{"compound": "unsupported 6-cation-layer HfO₂ (010) slab cleaved from the centrosymmetric orthorhombic Pbcn phase", "system": "hkl in the 4.9 × 5.7 × 5.2 Å cell setting, 1 H₂O/25 Å² adsorbed on each face", "method": "r2SCAN on r2SCAN+rVV10 geometries", "remark": "not checked against measurements; it may have no barrier to the lower form; sensitive to the arrangement of H; only metastable", "magnitude of the difference between its faces' vacuum levels [eV]": 0.00}
{"compound": "free-standing (100) slab of tetragonal (P42/nmc) Hf₀.₅Zr₀.₅O₂ with 8 cation layers", "system": "Miller indices referred to a 3.6 × 3.6 × 5.2 Å cell, alternating Hf and Zr planes, under -3% biaxial strain, clean surfaces", "method": "HSE06 on r2SCAN+rVV10 geometries", "remark": "not checked against measurements; the film left that phase as it relaxed, and what it became depends on the search", "magnitude of the difference between its faces' vacuum levels [eV]": 0.00}
{"compound": "theta-Al₂O₃ (-201) slab model (space group C2/m, 6 cation layers, no substrate)", "system": "indexed with a = 11.8 Å, b = 2.9 Å, c = 5.6 Å, (2×1) slab, each surface with 4 adsorbed H₂O per 41 Å²", "method": "r2SCAN+rVV10", "remark": "not checked against measurements; some molecules are loosely bound and turn easily; sensitive to the arrangement of H", "magnitude of the difference between its faces' vacuum levels [eV]": 0.00, "change in ionisation energy from the bare film (from the bulk band edge, mean of both faces) [eV]": -1.30}
{"compound": "substrate-free film of 6 cation layers cut parallel to (100) from crystalline TiO₂ of the α-PbO₂ structure type (Pbcn)", "system": "hkl in the 4.5 × 5.5 × 4.9 Å cell setting, 3 H₂O/27 Å² adsorbed on each face", "method": "r2SCAN on r2SCAN+rVV10 geometries", "remark": "not checked against measurements; some molecules are loosely bound and turn easily; sensitive to the arrangement of H", "magnitude of the difference between its faces' vacuum levels [eV]": 0.02}
{"compound": "freestanding (111)-oriented cubic fluorite CeO₂ (Fm-3m) film 5 cation layers thick", "system": "3 HCl adsorbed on each surface per 51 Å² cell", "method": "LDA on r2SCAN+rVV10 geometries", "remark": "not checked against measurements; sensitive to the arrangement of H", "magnitude of the difference between its faces' vacuum levels [eV]": 0.00}